Calculated properties

HSE06 on r2SCAN geometries gives a Zn atom (neighbours O at 2.02, 2.03 and 2.12 Å; H at 1.66 Å; nearest metal Zn at 2.80 Å; 1.54 Å from the defect) at an O vacancy holding one H (charge +1; as H on metal; the missing O was bonded to 1 In and 2 Zn; nearest metals Zn at 1.5 Å, Zn at 1.6 Å, In at 2.5 Å, Ga at 2.9 Å and Zn at 3.4 Å) in low-density a-InGaZnO4 (ρ = 5.53 g/cm³) (remark: such values missed their lab check; a learned potential made the glass) a quadrupole coupling C_Q of ⁶⁷Zn of 19.8 MHz and a field-gradient asymmetry η of 0.40.
r2SCAN with semicore states predicts that a Zn atom (bonded to 4 O at 1.89 to 2.07 Å) in amorphous In-Ga-Zn-O (In:Ga:Zn = 1:3:2) (defect-free quenched configuration #7) (remark: such values missed their lab check; a learned potential made the glass) has a quadrupole coupling C_Q of ⁶⁷Zn of -19.2 MHz.
HSE06 on r2SCAN geometries gives a Zn atom (bonded to 4 O; 3.53 Å from the defect) at an O vacancy (charge 0; the missing O was bonded to 1 In and 3 Ga; nearest metals In at 1.8 Å, Ga at 2.0 Å, Ga at 2.3 Å, Ga at 2.3 Å and Zn at 3.5 Å) in amorphous In-Ga-Zn-O (In:Ga:Zn = 2:3:1) (remark: such values missed their lab check; a learned potential made the glass) a quadrupole coupling C_Q of ⁶⁷Zn of 23.9 MHz.
r²SCAN gives a Zn atom (bonded to 4 O; 3.72 Å from the defect) (the lower in coupling of 2 such) at an O vacancy holding two H (charge +2; as one H on metal and a hydroxyl; the missing O was bonded to 2 Ga and 1 Zn; nearest metals Ga at 1.4 Å, Zn at 1.9 Å, Ga at 2.3 Å, Zn at 3.6 Å and Zn at 3.6 Å) in a-Ga-Zn-O (cation ratio Ga:Zn = 1:5) (remark: such values missed their lab check; a learned potential made the glass; includes a lasting rearrangement of the glass) a quadrupole coupling C_Q of ⁶⁷Zn of -16.5 MHz and a field-gradient asymmetry η of 0.45.
LAK on r2SCAN geometries gives a Zn atom (bonded to 4 O; 3.77 Å from the defect) at interstitial H (charge -1; as H on metal; nearest metals Zn at 1.8 Å, In at 1.9 Å, Zn at 2.8 Å, Ga at 3.0 Å and Zn at 3.2 Å) in amorphous In-Ga-Zn-O (In:Ga:Zn = 1:2:1) (remark: such values missed their lab check; a learned potential made the glass; usually not the lowest form at this charge; includes a lasting rearrangement of the glass) a quadrupole coupling C_Q of ⁶⁷Zn of -13.4 MHz.
HSE06 on r2SCAN geometries gives a Zn atom (with a share of the trapped electrons; neighbours O at 1.91, 2.01 and 2.04 Å; nearest metal Ga at 2.50 Å; 3.28 Å from the defect) at interstitial H (charge -1; as a hydroxyl; nearest metals Zn at 2.5 Å, Zn at 2.5 Å, Zn at 2.5 Å, Zn at 2.6 Å and Zn at 3.1 Å) in amorphous In-Ga-Zn-O (In:Ga:Zn = 1:1:4) (remark: such values missed their lab check; a learned potential made the glass; metals trap two of the electrons, and in HSE06 such forms are almost never as stable as charge +1; the sign means little, as η is near 1) a quadrupole coupling C_Q of ⁶⁷Zn of -12.3 MHz and a field-gradient asymmetry η of 0.98.
HSE06 on r2SCAN geometries gives a Zn atom (bonded to 4 O; 3.55 Å from the defect) at an O vacancy holding one H (charge -1; as H on metal; the missing O was bonded to 3 Ga; nearest metals Ga at 1.8 Å, Ga at 1.9 Å, Ga at 2.3 Å, Zn at 3.1 Å and Zn at 3.2 Å) in amorphous Ga-Zn oxide (Ga:Zn = 1:1) (remark: such values missed their lab check; a learned potential made the glass; metals trap two of the electrons, and in HSE06 such forms are almost never as stable as charge +1) a quadrupole coupling C_Q of ⁶⁷Zn of 17.6 MHz.
r²SCAN predicts that a Zn atom (bonded to 4 O; 3.63 Å from the defect) at an O vacancy (charge +2; the missing O was bonded to 2 In and 2 Zn; nearest metals In at 1.6 Å, Zn at 2.8 Å, In at 2.8 Å, Zn at 3.2 Å and Zn at 3.2 Å) in amorphous In-Zn oxide (In:Zn = 1:3) (remark: such values missed their lab check; a learned potential made the glass; includes a lasting rearrangement of the glass) has a quadrupole coupling C_Q of ⁶⁷Zn of 37.2 MHz and a field-gradient asymmetry η of 0.80.